Computed values

- lone W adatom on a suspended h-BN sheet, one layer thick, with a tetravacancy of one N and its three neighbours, its 6 edge atoms each saturated with one H, landing site, 74 atoms in the sheet supercell: HSE06+rVV10 on r2SCAN+rVV10 geometries highest occupied eigenvalue aligned to the electrostatic vacuum potential on the atom's side -4.93 eV, E<sub>LUMO</sub> − E<sub>vac</sub> (atom side) -2.67 eV
- the reaction Cu(P(CH3)3)(acac)(g) + 34 Al(CH3)2Cl(g) → CuAl2(s) + 15 AlH(CH3)2(g) + 17 Al(CH3)Cl2(g) + P(CH3)3(g) + CH2CCHCCH(g) + 3/2 C2H2(g) + 2 CO(g) + 16 CH3(g), acac: acetylacetonate: RPBE//rev-vdW-DF2 (remark: this method missed its lab check, putting depositions too far uphill) reaction energy (electronic) 47.54 eV, Gibbs free energy of reaction at 200 °C and 1 bar partial pressure of each gas 31.93 eV, Gibbs free energy of reaction at 300 °C and 1 bar partial pressure of each gas 29.42 eV, Gibbs free energy of reaction at 400 °C and 1 bar partial pressure of each gas 26.88 eV
- an O vacancy near the interface of amorphous Al2O3 on bixbyite In2O3(001), 5.2 Å into the amorphous Al2O3 from interface 1, total charge +1, reaction: H in the O vacancy → the vacancy + H on a nearby anion: HISS (remark: one path at one site in one model; may include a change elsewhere in the stack; the products have a lower arrangement; not checked against measurements) reverse activation energy 0.19 eV, ΔE = E<sub>final</sub> − E<sub>initial</sub> 2.41 eV
- gaseous SnH(OMe), name: hydrido(methoxo)tin: CCSD(T)//ωB97X-D3(BJ) (remark: not checked against measurements) vertical ionization energy 9.10 eV, adiabatic IP 8.65 eV, vertical first electron affinity 0.72 eV, EA (adiabatic) 0.90 eV, vertical detachment energy of the anion 1.01 eV
- Ir (space group Fm-3m, No. 225), F_i at the pure edge dislocation, b = (1/2)⟨110⟩,, slip vector 1/2⟨110⟩ on (111), line sense along ⟨112⟩, one defect per 9.4 Å of dislocation length: RPBE on PBEsol geometries (remark: the same calculation in r2SCAN missed its lab check in other metals) defect–dislocation binding energy, positive for attraction 3.65 eV
- free pair of neutral niobium and barium atoms, lowest state found, impact parameter b = 0, vs. E<sub>cm</sub>: scalar-relativistic r2SCAN (remark: not checked against measurements) distance of closest approach at 1000 eV 0.711 angstrom, distance of closest approach at 3000 eV 0.510 angstrom
- the reaction H2O* + O* → 2 OH* on Ni/Si-terminated NiSi(111): RPBE//rev-vdW-DF2 (remark: not checked against measurements) reaction energy for separately adsorbed reactants and products -1.06 eV
- aqueous cleavage of the Zn-O bond of Zn(OH)(H2O)2-OIn(OH)2(H2O) (a cluster model of an oxide of In, Ga, Zn or Sn, such as IGZO or ITO) by water, hydrolysis in pure water, 3 additional explicit water molecules: ωB97M-V/SMD//B3LYP-D4 (remark: this method missed its lab check; includes the metal's uptake of water; the metal may hold too few waters; forms with a further bridge, which can be much lower, were left out) E<sub>el</sub>(reactant complex) − E<sub>el</sub>(separated reactants) -70.3 kJ/mol, transition-state electronic energy for Zn–O bond cleavage relative to separated reactants -36.9 kJ/mol, electronic energy of the post-reactive complex measured from the reactants at infinite separation -48.9 kJ/mol
- hydroxylated monoclinic ZrO<sub>2</sub>(-111) facet bearing 4.5 bridging OH groups per square nanometer, tetrakis(tert-butoxo)hafnium adsorbed, in-plane cell area 1.33 nm²: transition-state theory on optB88-vdW//r2SCAN+rVV10 (remark: not checked against measurements; includes a rearrangement of the surface) Arrhenius activation energy E<sub>a</sub>,des for desorption of the intact molecule, T = 250 °C 2.55 eV, log10 of the molecular desorption rate constant in s⁻¹ at 150 °C -5.8, log10 of the molecular desorption rate constant in s⁻¹ at 250 °C 0.0, log10 of the molecular desorption rate constant in s⁻¹ at 350 °C 3.9, log10 of the molecular desorption rate constant in s⁻¹ at 450 °C 6.8
- InMe3 adsorbed on fluorinated wurtzite ZnO(10-10), with 11.9 F per nm², coverage 0.75 per nm², intact: HSE06-D3//r2SCAN+rVV10 (remark: not checked against measurements; partly dissociated, with a bond stretched by over 18%; the surface is metastable, as it has a lower form; at best metastable, as a reacted form is lower in r2SCAN+rVV10; a bond of the surface opens) adsorption energy, defined as E(adsorbate/surface) − E(surface) − E(free adsorbate) -1.23 eV
- amorphous-phase InGaZnO<sub>4</sub>, Ga atom (bonded to 4 O at 1.81 to 1.90 Å) (the lower in coupling of 2 such), quenched sample no. 5, free of defects: r2SCAN with semicore states (remark: such values missed their lab check; a learned potential made the glass) ⁷¹Ga QCC (C_Q) -14.7 MHz
- H interstitial in amorphous In-Ga-Zn-O (In:Ga:Zn = 4:2:3), mean across sites: r²SCAN (remark: a learned potential made the glass; not checked against measurements) lowest single-hop oxygen-to-oxygen proton migration barrier, charge +1 0.65 eV